1. bare non-crystalline InGaZnO₄, Si atom (in H2ISi; bonded to 2 H and I, and to O of the surface) of reacted SiH2I2 (split into H2ISi (on O) and I (on Zn)), coverage 0.86 per nm²: r²SCAN ΔSCF on r²SCAN+rVV10 geometries (remark: its lab check passed, but had no case like this; one small patch, and a learned potential made the glass; other products may be lower) Si 2p3/2 binding energy (referenced to the vacuum level of the adsorbate-free surface, calibrated to one measured line) 107.34 eV
2. Si(100)-(2×1) with two H atoms per dimer, one at each end, surface Si atom (bonded to 2 Si, and to 2 F of the adsorbate; level with the adsorbate-free surface's top heavy atom) beside reacted F2 (split into 2 × F (on Si)), coverage 0.85 per nm²: HSE06 ΔSCF on r²SCAN+rVV10 geometries (remark: other products may be lower) Si 2p3/2 binding energy (referenced to the vacuum level of the adsorbate-free surface, calibrated to one measured line) 106.24 eV, ΔBE(Si 2p3/2) vs. the substrate peak 2.33 eV
3. surface-hydroxylated (0001) α-Al₂O₃ (areal density of bridging OH = 15.3 nm⁻²), Si atom (in C4H12NSi; bonded to 2 H and N, and to O of the surface) of the adsorbed product of the step O-H* + SiH2(NEt2)2 → O-SiH2(NEt2)* + HNEt2, coverage 0.73 per nm²: r²SCAN ΔSCF on r²SCAN+rVV10 geometries (remark: its lab check passed, but had no case like this; the product may have lower forms) Si 2p3/2 binding energy (referenced to the vacuum level of the adsorbate-free surface, calibrated to one measured line) 105.53 eV
4. adsorbate-free CoSi₂(111) cut to expose an intact Si-Co-Si sandwich layer, surface Si atom (bonded to 3 Co and 3 Si, and to O of the adsorbate; 0.2 Å below the adsorbate-free surface's top heavy atom) beside intact adsorbed CF3COOH, coverage 0.91 per nm²: r²SCAN ΔSCF on r²SCAN+rVV10 geometries (remark: its lab check passed, but had no case like this; at best metastable, as a reacted form is lower) Si 2p3/2 binding energy (referenced to the Fermi level, calibrated to one measured line) 99.75 eV, ΔBE(Si 2p3/2) vs. the substrate peak 0.36 eV, ΔBE_initial(Si 2p3/2) vs. substrate peak 0.43 eV, final-state (screening) contribution to the Si 2p3/2 binding energy shift from the substrate line -0.07 eV
5. bare Pnma-NiSi(010) (shortest cell edge along b), surface Si atom (bonded to 4 Ni, and to Si of the adsorbate; 0.1 Å above the adsorbate-free surface's top heavy atom) beside reacted SiH(NMe2)3 (split into C6H18N3Si (on Si) and H (on Ni)), coverage 0.89 per nm²: r²SCAN ΔSCF on r²SCAN+rVV10 geometries (remark: its lab check passed, but had no case like this; the thin slab distorts; the surface is metastable, as it has a lower form; other products may be lower) Si 2p3/2 binding energy (referenced to the Fermi level, calibrated to one measured line) 99.19 eV, ΔBE(Si 2p3/2) vs. the substrate peak -0.37 eV, ΔBE_initial(Si 2p3/2) vs. substrate peak -0.36 eV, final-state (screening) contribution to the Si 2p3/2 binding energy shift from the substrate line -0.01 eV
6. beta-Si₃N₄ (101̄0) (clean surface), surface Si atom (bonded to 4 N; 0.6 Å below the surface's top heavy atom; one of 3 alike): HSE06 ΔSCF on r²SCAN+rVV10 geometries (remark: its lab check passed, but had no case like this) Si 2p3/2 binding energy (referenced to the vacuum level, calibrated to one measured line) 108.52 eV, ΔBE(Si 2p3/2) vs. the substrate peak 1.09 eV
7. dried a-SiO₂ with strained, exposed Si atoms and 1.4 free OH groups per nm², surface Si atom (bonded to 4 O, and to O of the adsorbate; 1.5 Å below the adsorbate-free surface's top heavy atom) beside intact adsorbed acetylacetone (enol), coverage 0.69 per nm²: HSE06 ΔSCF on r²SCAN+rVV10 geometries (remark: its lab check passed, but had no case like this; one small patch, and a learned potential made the glass; the surface is metastable, as it has a lower form; at best metastable, as a reacted form is lower) Si 2p3/2 binding energy (referenced to the vacuum level of the adsorbate-free surface, calibrated to one measured line) 109.42 eV, ΔBE(Si 2p3/2) vs. the substrate peak 0.56 eV
8. distorted cubic TaN(100) without adsorbates, Si atom (in C3H9Si; bonded to 3 C, and to Ta of the surface) of reacted SiMe3Cl (split into C3H9Si (on Ta) and Cl (on Ta)), coverage 0.65 per nm²: PBEsol ΔSCF on r²SCAN+rVV10 geometries (remark: its lab check passed, but had no case like this; the thin slab distorts; the surface is metastable, as it has a lower form; the slab is probably too thin, so it may be 0.4 eV off; other products may be lower) Si 2p3/2 binding energy (referenced to the Fermi level, calibrated to one measured line) 99.40 eV
9. Si0.5Ge0.5(100)-(2×1), with one H on each dimer atom, surface Si atom (bonded to H, Si and Ge, and to Cl of the adsorbate; level with the adsorbate-free surface's top heavy atom) beside reacted Cl2 (split into Cl (on Ge) and Cl (on Si)), coverage 0.82 per nm²: PBEsol ΔSCF on r²SCAN+rVV10 geometries (remark: one random arrangement of the alloy; other products may be lower) Si 2p3/2 binding energy (referenced to the vacuum level of the adsorbate-free surface, calibrated to one measured line) 104.90 eV, ΔBE(Si 2p3/2) vs. the substrate peak 0.82 eV
10. bare (001) surface of C54-TiSi₂, surface Si atom (bonded to 2 Si and 4 Ti, and to C of the adsorbate; level with the adsorbate-free surface's top heavy atom) beside reacted hexafluorobutadiene (split into C4F3 (on Si and Ti) and 3 × F (on Ti)), coverage 0.64 per nm²: r²SCAN ΔSCF on r²SCAN+rVV10 geometries (remark: its lab check passed, but had no case like this; the thin slab distorts; the surface is metastable, as it has a lower form; other products may be lower) Si 2p3/2 binding energy (referenced to the Fermi level, calibrated to one measured line) 99.44 eV, ΔBE(Si 2p3/2) vs. the substrate peak 0.47 eV, ΔBE_initial(Si 2p3/2) vs. substrate peak 0.45 eV, final-state (screening) contribution to the Si 2p3/2 binding energy shift from the substrate line 0.02 eV
11. clean AlN(101̄0), Si atom (in Cl3Si; bonded to 3 Cl, and to N of the surface) of reacted SiCl4 (split into Cl3Si (on Al and N) and Cl (on Al)), coverage 1.08 per nm²: r²SCAN ΔSCF on r²SCAN+rVV10 geometries (remark: its lab check passed, but had no case like this; other products may be lower) Si 2p3/2 binding energy (referenced to the vacuum level of the adsorbate-free surface, calibrated to one measured line) 108.29 eV
12. clean Co(0001), Si atom (in SiH3; bonded to 3 H, and to 3 Co of the surface) of reacted SiH4 (split into SiH3 (on Co) and H (on Co)), coverage 1.19 per nm²: r²SCAN ΔSCF on r²SCAN+rVV10 geometries (remark: its lab check passed, but had no case like this; other products may be lower) Si 2p3/2 binding energy (referenced to the Fermi level, calibrated to one measured line) 99.66 eV
13. bare monoclinic-phase ZrO₂ (1̄11) substrate, Si atom (in F3Si; bonded to 3 F, and to O of the surface) of reacted SiF4 (split into F3Si (on O and Zr) and F (on Zr)), coverage 0.75 per nm²: PBEsol ΔSCF on r²SCAN+rVV10 geometries (remark: its lab check passed, but had no case like this; other products may be lower) Si 2p3/2 binding energy (referenced to the vacuum level of the adsorbate-free surface, calibrated to one measured line) 109.16 eV
14. clean Ru(0001), Si atom (bonded to 3 Ru of the surface) of the adsorbed product of the step SiH2* → SiH* + H* (earlier: SiH4 dissociates at its bond to H, then the fragment gives H to the face), coverage 0.99 per nm²: PBEsol ΔSCF on r²SCAN+rVV10 geometries (remark: its lab check passed, but had no case like this; one H had left the Si atom beforehand, which the equation doesn't show; the product may have lower forms) Si 2p3/2 binding energy (referenced to the Fermi level, calibrated to one measured line) 98.70 eV